Computed values

tetragonal AgIn$_4$Ga (I4/mcm, tetragonal)
functional: r²SCAN
colour CIELAB (L*): 94
colour CIELAB (a*): 0.00
colour CIELAB (b*): 0.00
colour CIELAB (C*): 1

orthorhombic La$_5$In$_2$Ga (Pbam, orthorhombic)
functional: r²SCAN
colour CIELAB (L*): 82
colour CIELAB (a*): -1
colour CIELAB (b*): 3
colour CIELAB (C*): 3

rhombohedral Ba$_3$Pd$_8$Bi (R3m, rhombohedral)
functional: r²SCAN
colour CIELAB (L*): 74
colour CIELAB (a*): 1
colour CIELAB (b*): 0.00
colour CIELAB (C*): 1

TaNbSi2As2 (P4mm)
functional: r²SCAN
colour CIELAB (L*): 75
colour CIELAB (a*): 1
colour CIELAB (b*): -4
colour CIELAB (C*): 5

tetragonal Ba$_2$AuIn$_7$ (P-4m2, tetragonal)
functional: r²SCAN
colour CIELAB (L*): 81
colour CIELAB (a*): 1
colour CIELAB (b*): -2
colour CIELAB (C*): 2

VW2Cr (P4/mmm)
functional: r²SCAN
colour CIELAB (L*): 80
colour CIELAB (a*): -1
colour CIELAB (b*): 0.00
colour CIELAB (C*): 1

orthorhombic TiFeCoZn (Pmmm, orthorhombic)
functional: r²SCAN
colour CIELAB (L*): 80
colour CIELAB (a*): -2
colour CIELAB (b*): -1
colour CIELAB (C*): 3

BaNiIn (C2/m)
functional: r²SCAN
colour CIELAB (L*): 76
colour CIELAB (a*): 1
colour CIELAB (b*): 4
colour CIELAB (C*): 4

orthorhombic La$_2$NiRu (Amm2, orthorhombic)
functional: r²SCAN
colour CIELAB (L*): 82
colour CIELAB (a*): -1
colour CIELAB (b*): 3
colour CIELAB (C*): 3

Ca2PtGa2 (C2/m)
functional: r²SCAN
colour CIELAB (L*): 78
colour CIELAB (a*): -4
colour CIELAB (b*): 8
colour CIELAB (C*): 8

orthorhombic Y$_3$RuCu (Pmmn, orthorhombic)
functional: r²SCAN
colour CIELAB (L*): 79
colour CIELAB (a*): 0.00
colour CIELAB (b*): -1
colour CIELAB (C*): 1

Ca6Pd5Ag (Cmmm)
functional: r²SCAN
colour CIELAB (L*): 86
colour CIELAB (a*): 3
colour CIELAB (b*): 16
colour CIELAB (C*): 16

CuAgZnGa (P4mm)
functional: r²SCAN
colour CIELAB (L*): 91
colour CIELAB (a*): 0.00
colour CIELAB (b*): 0.00
colour CIELAB (C*): 0.00

orthorhombic Ti$_4$SiC$_2$ (Cmcm, orthorhombic)
functional: r²SCAN
colour CIELAB (L*): 74
colour CIELAB (a*): -1
colour CIELAB (b*): -2
colour CIELAB (C*): 2

orthorhombic Mg$_3$Au$_2$Zn$_2$ (Cmmm, orthorhombic)
functional: r²SCAN
colour CIELAB (L*): 91
colour CIELAB (a*): 1
colour CIELAB (b*): 4
colour CIELAB (C*): 4

tetragonal Mg$_8$Ru (I4/mmm, tetragonal)
functional: r²SCAN
colour CIELAB (L*): 87
colour CIELAB (a*): 0.00
colour CIELAB (b*): -3
colour CIELAB (C*): 3

NiIrPt6 (I4/mmm)
functional: r²SCAN
colour CIELAB (L*): 89
colour CIELAB (a*): 0.00
colour CIELAB (b*): 2
colour CIELAB (C*): 3

triclinic Ni$_5$Cu$_3$Zn$_3$ (P1, triclinic)
functional: r²SCAN
colour CIELAB (L*): 81
colour CIELAB (a*): 1
colour CIELAB (b*): 4
colour CIELAB (C*): 4

monoclinic Zr$_2$PdSb (P2$_1$/m, monoclinic)
functional: r²SCAN
colour CIELAB (L*): 72
colour CIELAB (a*): 1
colour CIELAB (b*): -2
colour CIELAB (C*): 2

rhombohedral AgZr$_3$S$_6$ (R-3, rhombohedral)
functional: r²SCAN
colour CIELAB (L*): 65
colour CIELAB (a*): -2
colour CIELAB (b*): 1
colour CIELAB (C*): 3

hexagonal AcIrZn (P6$_3$/mmc, hexagonal)
functional: r²SCAN
colour CIELAB (L*): 81
colour CIELAB (a*): -4
colour CIELAB (b*): 4
colour CIELAB (C*): 6

orthorhombic Cu$_2$NiSn (Pmmn, orthorhombic)
functional: r²SCAN
colour CIELAB (L*): 73
colour CIELAB (a*): 7
colour CIELAB (b*): -7
colour CIELAB (C*): 10

Ac2Al3Si (Pmm2)
functional: r²SCAN
colour CIELAB (L*): 75
colour CIELAB (a*): 3
colour CIELAB (b*): 0.00
colour CIELAB (C*): 3

tetragonal Pd$_2$PtSb (P4/mmm, tetragonal)
functional: r²SCAN
colour CIELAB (L*): 83
colour CIELAB (a*): -1
colour CIELAB (b*): 3
colour CIELAB (C*): 3

tetragonal BaAu$_2$GaGe (P4/nmm, tetragonal)
functional: r²SCAN
colour CIELAB (L*): 80
colour CIELAB (a*): -3
colour CIELAB (b*): 7
colour CIELAB (C*): 8

rhombohedral LaSc$_2$Ag$_2$In$_2$ (R-3m, rhombohedral)
functional: r²SCAN
colour CIELAB (L*): 77
colour CIELAB (a*): -1
colour CIELAB (b*): 4
colour CIELAB (C*): 4

tetragonal La$_2$Ni$_4$AgSb$_3$ (P-4m2, tetragonal)
functional: r²SCAN
colour CIELAB (L*): 73
colour CIELAB (a*): -2
colour CIELAB (b*): 6
colour CIELAB (C*): 6

Sc5Cu4Ga (P4/mmm)
functional: r²SCAN
colour CIELAB (L*): 71
colour CIELAB (a*): 2
colour CIELAB (b*): 8
colour CIELAB (C*): 8

tetragonal CaAu$_6$Si$_2$ (P4/mmm, tetragonal)
functional: r²SCAN
colour CIELAB (L*): 81
colour CIELAB (a*): 2
colour CIELAB (b*): 6
colour CIELAB (C*): 7

Ca2Zn2In3 (Cmcm)
functional: r²SCAN
colour CIELAB (L*): 82
colour CIELAB (a*): -1
colour CIELAB (b*): -4
colour CIELAB (C*): 4

orthorhombic Ca$_3$IrN$_3$ (Cmcm, orthorhombic)
functional: r²SCAN
colour CIELAB (L*): 49
colour CIELAB (a*): 8
colour CIELAB (b*): -9
colour CIELAB (C*): 13

monoclinic GeTe$_2$ (C2/c, monoclinic)
functional: r2SCAN+rVV10
colour CIELAB (L*): 64
colour CIELAB (a*): -2
colour CIELAB (b*): -1
colour CIELAB (C*): 2